Calculated properties

compound	case	theory	remark	C 1s binding energy (referenced to the vacuum level of the adsorbate-free surface, calibrated to one measured line) [eV]
α-cristobalite SiO2(101) surface with 2.4 OSi(CH3)3 and 2.4 OH groups per nm²	C atom (in C7H6O; bonded to H and 2 C; one of 5 alike) of reacted benzaldehyde (turned into C8H9O (with CH3 from the slab, on Si)), adsorbate coverage of 0.61 per nm²	PBEsol ΔSCF on r2SCAN+rVV10 geometries	its lab check passed, but had no case like this; one of several forms of this termination; other products may be lower	289.14